crystal; system; theory; remark; result
protonolysis reaction RhCl(CO)2(g) + HBr(g) → RhBr(CO)2(g) + HCl(g); -; ωB97X-D3(BJ); -; "molar reaction entropy ΔrS at T = 298 K and p = 1 bar -2.1 J/(mol K); ZPE contribution to the enthalpy of reaction 0.8 kJ mol⁻¹"
amorphous In-Zn oxide (In:Zn = 1:5); "In atom (bonded to 6 O; 3.24 Å from the defect) at interstitial H (charge -1; as H on metal; nearest metals Zn at 1.7 Å, In at 1.9 Å, In at 2.8 Å, Zn at 2.8 Å and Zn at 2.9 Å)"; HSE06 on r2SCAN geometries; "such values missed their lab check, which had only other elements; a learned potential made the glass; usually not the lowest form at this charge"; C_Q (e²qQ/h) of ¹¹⁵In 222 MHz